Simulation summary

formula; symmetry; case; theory; remark; result
an extra Ni atom in organosilicate glass (SiCOH) with CH2 as a quarter of its bridges; -; charge 0, mean over cells; DFT-r2SCAN; the glass is a bond-switching model; "Bader atomic charge of Ni at the migration starting point 0.34 e; net magnetic moment (spin) before the hop 0.0 μ_B; Ni nearest-neighbor distance before migration 1.59 Å; host strain energy at the start of the migration path 4.15 eV"
Ge4Se3S; P-1, No. 2; interstitial Li atom (Li(i)), ordered compound, μ_i set to the pure elements; r2SCAN+rVV10 with HSE06 band edges; "a lower state may be missing; not checked against measurements"; "energy of defect formation with the Fermi level at the gap centre -0.79 eV; ground-state defect charge for E_F − E_V = E_g/2 1 e"
cubic SiC (3C, F-43m) with 6.25% of the silicon atoms replaced by sulfur (3.0×10²¹ cm⁻³); -; non-SOC calculation, ordered array of charge-neutral dopants, undoped r2SCAN cell parameters, dopant point group 3m; LAK on r2SCAN geometries; "not checked against measurements; another form is close in energy, and other methods may prefer it"; calculated occupied–unoccupied gap of the doped cell on the sampled k-grid 0.705 eV
MgZn3Se4; P-43m, No. 215; Ni-for-Zn substitution (Ni(Zn)), chemically ordered alloy; r2SCAN with HSE06 band edges; "such peaks were too low in GaN; this method missed its lab check on levels"; vertical emission energy for radiative hole capture by the -1 state 1.81 eV
near-interface Al_Zr in an a-ZrO2/a-Al2O3 stack; -; layer: amorphous ZrO2, distance from interface 1: 0.7 Å, bonded atoms: 7 O; DFT-HSE06; "one site in one model; a metastable level; includes a wider rearrangement of the stack; involves a charge at which the stack's own anions bond to each other; not converged with the cell's size; this method missed its lab check"; "thermodynamic transition level ε(+1/0) relative to the valence band maximum of amorphous ZrO2 2.16 eV; (+1/0) charge transition level below the CBM of amorphous ZrO2 2.91 eV; thermodynamic transition level ε(+1/0) relative to the valence band maximum of amorphous Al2O3 2.20 eV; (+1/0) charge transition level below the CBM of amorphous Al2O3 3.23 eV"
Mo(110) with O occupying threefold hollows at half-monolayer coverage, (2×1); -; "band of the Mo-N stretch of NH2 bonded to Mo and N (mixed with the skeletal bend at NH bonded to two Mo and N; one mode per cell) at the reacting site after the step N2H4 → NHNH2* + H* (N2H4 dissociates at a bond to H), cell area 1.1 nm²"; rev-vdW-DF2; "not checked against measurements; the product may have lower forms"; IR band intensity per simulation cell (electric field along the surface normal) 0.0 km/mol
the aqueous conversion of [Cu(NO3)3(H2O)3]⁻ (octahedral, doublet, ligand bound by 3 O) to [Cu(NO3)3(H2O)]⁻ (square pyramidal, doublet, ligand bound by 4 O); -; "balanced by liquid water; ligand, in any protonation state: nitrate"; ωB97M-V/SMD//B3LYP-D4 with 12 explicit outer waters and a learned potential's vibrations; "not checked against measurements; unsure by about 10 kJ/mol"; standard Gibbs energy change (ΔG°, 25 °C) 11.0 kJ mol⁻¹
F-terminated Si(100)-(2×1) (one F per dimer atom); -; "Si atom (in SiH4, which has no bond to the surface; bonded to 4 H) of reacted Si2H6 (split into H4Si (with no bond to the surface) and FH2Si (with F from the slab, on Si)), surface coverage 0.85 nm⁻²"; PBEsol ΔSCF on r2SCAN+rVV10 geometries; "not checked against measurements; other products may be lower"; Si 2p3/2 binding energy minus that of Si bonded to 3 H and Si in gaseous Si2H6 -0.17 eV
gaseous InMe2(NMe3); -; name: dimethyl(trimethylamine)indium; binary-encounter-Bethe (BEB) theory on G0W0 levels//ωB97X-D3(BJ); this method missed its lab check; total electron ionization (EI) cross-section maximum 23.6 Å²
Pt(MeCp)Me3 adsorbed on Ru(0001), with a quarter layer of O in hcp hollows (2×2); -; coverage 0.99 per nm², intact; r2SCAN+rVV10; partly dissociated, with a bond stretched by over 18%; "total Bader charge summed over the adsorbate atoms, net of nuclear charge -0.33 e; adsorbate-induced work function change -0.95 eV"
bare Si0.5Ge0.5(100), with buckled dimers (p(2×2)); -; one impact of a neutral 50 eV Ar atom, incident along the normal, aimed at a point 0.1 Å from the middle of the widest gap between the top atoms, on a line that passes 0.51 Å from Ge 2.9 Å below the top and 1.52 Å from Ge 4.3 Å below the top, slab at 0 K, at the moment of the greatest force on the projectile; r2SCAN molecular dynamics; one trajectory, not a mean; "F_projectile 84.8 eV/Å; instantaneous distance of the projectile from the nearest germanium atom 1.40 Å; projectile kinetic energy 11.88 eV"
wolfram; Im-3m, No. 229; substitutional Fe solute on the W site at a coherent (112) twin boundary; PBEsol on r2SCAN geometries; not checked against measurements; "E_seg at the site nearest the fault plane, negative for binding 0.045 eV; ΔE_seg (most favorable site near the fault, negative = segregation favored) -0.339 eV"
a-In-Zn-O (cation ratio In:Zn = 1:2); -; "Zn atom (bonded to 4 O; to 3 O without the defect; 3.70 Å from the defect) at an O vacancy holding two H (charge +2; as one H on metal and a hydroxyl; the missing O was bonded to 2 In and 1 Zn; nearest metals Zn at 1.9 Å, In at 2.0 Å, In at 2.0 Å, In at 3.2 Å and Zn at 3.9 Å)"; LAK on r2SCAN geometries; "such values missed their lab check; a learned potential made the glass"; zinc-67 quadrupolar coupling C_Q 43.8 MHz
monoclinic hafnium(IV) oxide; -; Sc–vacancy complex (Sc(Hf)–V(O)), O site with 4 Hf ligands, mean bond length 2.20 Å, net spin moment 0 μB when the charge is -1 and 1 μB when it is -2; DD-r2SCAN; "the pair isn't bound at some charges; from an extrapolated curve; such values missed their lab check"; "Franck–Condon energy E_FC in final charge state -2, from the ground-state geometry of initial charge state -1 0.72 eV; HR factor, q = -2, starting at the q = -1 geometry 19"
S on O's site near the interface of amorphous HfO2 on monolayer MoS2; -; 0.9 Å into the amorphous HfO2 from interface 2, at a site bonded to 3 Hf, Fermi level at the VBM of monolayer MoS2, against orthorhombic S8 and O2 molecules; HSE06+D3(BJ); "one site in one model; a nearby site is lower; a lower state of another sort isn't counted; includes a wider rearrangement of the stack; not checked against measurements"; formation energy of the defect with charge q = +2 -0.78 eV
amorphous In-Ga oxide (In:Ga = 1:1); -; "14 O atoms (those within 4 Å of the defect) at an O vacancy holding one H (charge -1; as H on metal; the missing O was bonded to 1 In and 3 Ga; nearest metals In at 1.5 Å, Ga at 1.7 Å, Ga at 2.1 Å, Ga at 2.7 Å and Ga at 3.0 Å)"; DFT-r2SCAN; "not checked against measurements; a learned potential made the glass; metals trap two of the electrons, and in HSE06 such forms are almost never as stable as charge +1; includes a lasting rearrangement of the glass; without the cell's charged background, about 0.2 eV higher per unit of positive charge"; mean O 1s ΔBE (initial state, same atoms, defective minus defect-free) -0.14 eV